compound  case  functional  remark  ¹⁴N HFC principal value A_ii (lowest in magnitude) [MHz]  ¹⁴N A-tensor eigenvalue of intermediate magnitude [MHz]  principal ¹⁴N hyperfine coupling constant of largest magnitude [MHz]  core polarisation term of the ¹⁴N isotropic HFCC [MHz]
AlN (aluminum nitride)  defect pair of a H interstitial and substitutional Ca on the Al site (H_{i}–Ca_{Al}), charge -1, spin 1/2, about Cs symmetry, nucleus: N with 4 Al at 1.90 to 1.94 Å, 2.29 Å from the atom with the most spin  HSE06  this charge is never the stable one  7.09  7.13  16.9  -2.94